Simulation summary

* orthorhombic Ge1 O4 Sn1 (space group No. 30): DFT-LDA (remark: doubtful: it includes the strain energy of another functional's geometry) E_mix (ref. SnO2 and GeO2, both Pbcn) 35.61 meV/atom